bare Ta(110) surface, surface Ta atom (bonded to H and 10 Ta; level with the adsorbate-free surface's top heavy atom; one of 2 alike) beside reacted SiHMe3 (split into C3H9Si (on Ta) and H (on Ta)), 0.81 nm⁻² coverage
functional: r2SCAN+rVV10
remark: other products may be lower
d_Ta-H: 1.98 Å
shortest Ta–Ta bond length: 2.77 Å
max. Ta-Ta bond distance: 3.29 Å